Computed values

- Ba2SrAl2SnO9 in P-3m1, +2.25% biaxial strain in the (0001) plane: TM (remark: doubtful: the average over energy may be far from the value at the Fermi level itself, and can even change the other way) electronic DOS in a window of about ±0.4 eV centered on the Fermi energy 0.685 states/eV per atom
- hexagonal Ge1 Nb3 O6 in P6322, +1.6% equibiaxial strain in (0001), other strain components zero: optPBE-vdW electronic DOS in a window of about ±0.4 eV centered on the Fermi energy 0.456 states/eV per atom, strain energy per atom 8.407 meV atom⁻¹, ⟨σ∥⟩ (tension positive) 6.460 GPa
- cubic Hf4 Ir4 Mo3 W1 Zr4 in P-43m: AM05 electronic DOS in a window of about ±0.4 eV centered on the Fermi energy 0.814 states/eV per atom
- RuCo2Ni2Si10 in R3m, -3.6% biaxial strain in the (0001) plane: PBEsol electronic DOS in a window of about ±0.4 eV centered on the Fermi energy 0.265 states/eV per atom, strain energy per atom 36.70 meV atom⁻¹, ⟨σ∥⟩ (tension positive) -11.79 GPa
- trigonal Ga1 Nb6 Pd1 in P3: r2SCAN electronic DOS in a window of about ±0.4 eV centered on the Fermi energy 0.963 states/eV per atom, total energy with respect to the Pm-3-ordered phase -29.16 meV atom⁻¹
- monoclinic La5 P6 Sc1 in C2/m: r2SCAN electronic DOS in a window of about ±0.4 eV centered on the Fermi energy 0.109 states/eV per atom
- tetragonal Ba2 Co1 Ni3 P8 in P-4m2: PBEsol electronic DOS in a window of about ±0.4 eV centered on the Fermi energy 0.451 states/eV per atom
- tetragonal Nb1 Pd12 Sb2 Zr1 in I4/mmm: HSE06 electronic DOS in a window of about ±0.4 eV centered on the Fermi energy 0.361 states/eV per atom
- tetragonal Ag1 Al1 Hf1 Pd1 in P42/mmc: optB86b-vdW electronic DOS in a window of about ±0.4 eV centered on the Fermi energy 0.407 states/eV per atom
- cubic Cu6 S8 Sn1 Te1 in F-43m: optB88-vdW electronic DOS in a window of about ±0.4 eV centered on the Fermi energy 0.557 states/eV per atom
- Ti6Nb3FeRu2 in Cmmm, -3% uniaxial strain along [100]: r²SCAN+SOC electronic DOS in a window of about ±0.4 eV centered on the Fermi energy 0.784 states/eV per atom
- hexagonal B1 Co4 La1 in P6/mmm, NM calculation: HSE06 electronic DOS in a window of about ±0.4 eV centered on the Fermi energy 0.592 states/eV per atom
- SrCu4Sn2 in I4/mcm, +2.4% biaxial strain in the (001) plane: r2SCAN electronic DOS in a window of about ±0.4 eV centered on the Fermi energy 0.298 states/eV per atom, ⟨σ∥⟩ (tension positive) 3.618 GPa
- rhombohedral Co2 Ni2 Pt1 Si10 in R3m, pressure: 3 GPa: MGGAC electronic DOS in a window of about ±0.4 eV centered on the Fermi energy 0.177 states/eV per atom
- monoclinic Hf1 Ni3 P4 Pd1 Ti2 in Pm, biaxially strained by +1% in the (001) plane: MGGAC electronic DOS in a window of about ±0.4 eV centered on the Fermi energy 0.333 states/eV per atom
- orthorhombic S3 Se1 Sn1 V1 in Ima2, biaxially strained by +2% in the (001) plane: PBEsol electronic DOS in a window of about ±0.4 eV centered on the Fermi energy 0.518 states/eV per atom, spin polarization near EF 24.36 %, maximum site-projected spin moment 0.737 μB, strain energy per atom 3.322 meV atom⁻¹, ⟨σ∥⟩ (tension positive) 1.171 GPa